Calculated properties

r2SCAN+rVV10 run on α-cristobalite SiO2(101) with 4.9 single silanols per nm², band of the Si-O stretch of O bonded to La and Si (the higher in wavenumber of 2 such; one mode per cell) at the reacting site after the step La-O-H* + Hf(NMe2)4 → La-O-Hf(NMe2)3* + HNMe2 (earlier: LaCp3 binds at O-H and loses Cp as CpH, then H2O replaces the grafted group's Cp with OH, releasing CpH (twice)), 1.6 nm² cell (remark: other bonds also changed, which the equation doesn't show; the product may have lower forms) finished: mean length of the stretching bonds = 1.589 Å, Cartesian force constant between the bond's two atoms (along the bond) = 31.0 eV/Å², share of the named motion in the band = 67 %
GGA-PBEsol run on a-Al2O3 with 7.2 surface OH sites per nm², band of the bend of OH bonded to Al (mixed with the Al-O stretch of OH bonded to Al; motion of the slab's own bonds; the higher in wavenumber of 2 such; one mode per cell) at the reacting site before the step O-H* + HfCl4 → O-HfCl3* + HCl, 1.1 nm² per periodic cell (remark: not checked against measurements; one small patch, and a learned potential made the glass; other bonds also changed, which the equation doesn't show) finished: infrared intensity (per cell, field normal to the surface) = 3.9 km/mol
r2SCAN on HSE06 geometries run on monoclinic ZrO2 (P21/c), Mn on Zr's site, charge 0, spin 3/2, about C1 symmetry, nucleus: Zr with 7 O at 2.04 to 2.26 Å, 3.12 Å from the atom with the most spin (remark: hardly checked against measurements for such a metal; the isotropic part lacks core polarization; in a test radical the isotropic part was over 25% off the all-electron value) finished: axial ⁹¹Zr hyperfine coupling b (A∥ = a + 2b) = -0.70 MHz
HSE06 run on AlAs, Cr-on-Al substitution (Cr_Al), spin-polarized, total moment 3 μB at charge state 0 and 4 μB at charge state -1 (remark: such values missed their lab check) finished: relaxation energy (charge 0, from the geometry of charge -1) = 0.19 eV, Huang Rhys factor (charge 0, from the geometry of charge -1) = 11, effective phonon energy (charge 0, along the 0/-1 configuration coordinate) = 15 meV, relaxation energy (charge -1, from the geometry of charge 0) = 0.18 eV, Huang Rhys factor (charge -1, from the geometry of charge 0) = 11, effective phonon energy (charge -1, along the 0/-1 configuration coordinate) = 15 meV
r2SCAN on r2SCAN+rVV10 geometries run on GeS2 in the amorphous state, one N2 molecule, lowest-energy solute site in one amorphous cell, centred 3.3 Å from the nearest atom of the solute-free host, minimum solute–host separation r(N–Ge) = 2.98 Å (remark: not checked against measurements; a learned potential made the glass) finished: solution energy (from the free gas, negative if bound) = 0.04 eV
HISS run on sinoite (N2OSi2), Sb-on-Si substitution (Sb_Si), total spin moment of 1 μB in the -2 charge state and 0 μB in the -3 charge state, with a metastable structure in the -2 charge state (remark: one charge is never the lowest (negative U); the same atoms are lower as another defect; such values missed their lab check) finished: vertical emission energy if radiative (electron capture at charge -2) = 0.23 eV, vertical photoionization energy (electron release from charge -3) = 3.00 eV, vertical emission energy if radiative (hole capture at charge -3) = 4.43 eV, vertical photoionization energy (hole release from charge -2) = 7.20 eV
HSE06 run on β-Ga2O3 (No. 12), Sn-Ca pair (Sn_Ga–Ca_Ga), charge +1, spin 1/2, on the Ga site with 6 O at a mean 2.00 Å and the Ga site with 6 O at a mean 2.00 Å, about C1 symmetry, nucleus: Sn with 6 O at 2.02 to 2.10 Å, part of the defect, 5.03 Å from the atom with the most spin finished: net spin on the atom (in its Voronoi cell) = 0.000 electrons
rev-vdW-DF2 run on Ru(0001) with no preadsorbed species, band of the antisymmetric C-H stretch of CH3 bonded to three Ru (2 modes per cell) at the reacting site before the step Me* → CH2* + H* (earlier: Me is adsorbed alone), 1.0 nm² per periodic cell (remark: such values missed their lab check in r2SCAN+rVV10) finished: harmonic wavenumber (intensity-weighted mean) = 2754 cm-1
r²SCAN run on amorphous Ga-Zn mixed oxide with a molar Ga-to-Zn ratio of 1:1, Zn atom (bonded to 3 O; to 5 O without the defect; 2.79 Å from the defect) at an O vacancy holding two H (charge +2; as one H on metal and a hydroxyl; the missing O was bonded to 2 Ga and 1 Zn; nearest metals Ga at 1.8 Å, Zn at 2.2 Å, Ga at 2.9 Å, Zn at 3.1 Å and Ga at 3.2 Å) (remark: such values missed their lab check; a learned potential made the glass) finished: quadrupole coupling C_Q of ⁶⁷Zn = 54.2 MHz, field-gradient asymmetry η = 0.25
HSE06 on r2SCAN geometries run on Ge (No. 227), Ge-site Au at a perfect (undissociated) screw dislocation, Burgers vector 1/2⟨110⟩, line along ⟨110⟩, core structure: glide set, reconstructed with a double period, one defect per 16.1 Å of line (remark: not checked against measurements; an electronic state is unsure) finished: most stable charge state (at the core, Fermi level 48% of the way up the gap) = -1 e, most stable charge state (in the bulk, Fermi level 48% of the way up the gap) = -1 e, transition level above the bulk valence band (0/-1, at the core) = 0.20 eV, transition level above the bulk valence band (+1/0, in the bulk) = 0.11 eV, transition level above the bulk valence band (0/-1, in the bulk) = 0.22 eV, transition level above the bulk valence band (-1/-2, in the bulk) = 0.61 eV
HSE06 run on zinc-blende GaAs (F-43m), Co on Ga's site, charge -1, spin 3/2, about Td symmetry, nucleus: Ga with 4 As at 2.43 to 2.46 Å, 3.98 Å from the atom with the most spin, mean of 12 alike finished: net spin on the atom (in its Voronoi cell) = 0.009 electrons, net s spin on the atom (in its PAW sphere) = 0.002 electrons, net p spin on the atom (in its PAW sphere) = 0.003 electrons, net d spin on the atom (in its PAW sphere) = 0.002 electrons
DD-r2SCAN run on wurtzite GaN (P63mc), S on N's site next to a vacancy of N, in its lowest form at each charge (remark: not checked against measurements) finished: lowest principal value of the elastic dipole (positive if it expands the crystal) (charge +1, Fermi level at the valence band top) = 9.7 eV, middle principal value of the elastic dipole (positive if it expands the crystal) (charge +1, Fermi level at the valence band top) = 12.2 eV, highest principal value of the elastic dipole (positive if it expands the crystal) (charge +1, Fermi level at the valence band top) = 20.4 eV
r2SCAN ΔSCF on HSE06 geometries run on amorphous HfO2/amorphous Al2O3 heterostructure, O atom (bonded to 1 H at 0.96 Å and 2 Al at 1.89 to 1.99 Å; bonded to the added H; 2.6 Å into the amorphous Al2O3 from the interface) at interstitial H (charge +1; 1.9 Å into the amorphous Al2O3 from the interface) in a stack (remark: atoms' shifts narrowly missed their lab check; one small model of the interface) finished: core-level O 1s binding-energy shift (relative to the mean line inside the amorphous Al2O3 without the defect) = 2.47 eV
rev-vdW-DF2 run on Sc(Me-amd)3 adsorbed on Al/Sc-terminated Al3Sc(111) precovered with 6.9 H per nm², 2.03 nm² cell, Me-amd: N,N'-dimethylacetamidinate (remark: the search may have missed a lower arrangement of the layer) finished: longest C-C bond length within the adsorbate = 1.51 Å
r²SCAN run on rutile F2Mg, Ru at an interstitial site (Ru_i) finished: distance from the Ru atom to its nearest neighbour, F (charge -2) = 2.32 Å
HSE06 run on cassiterite (O2Sn), Au_i migration, path: the lowest for long-range travel along one line, charge +1 (remark: not checked against measurements) finished: lowest principal value of the saddle's elastic dipole less the ground state's orientation average (positive if it expands the crystal) = -4.2 eV, middle principal value of the saddle's elastic dipole less the ground state's orientation average (positive if it expands the crystal) = -4.2 eV, highest principal value of the saddle's elastic dipole less the ground state's orientation average (positive if it expands the crystal) = -1.2 eV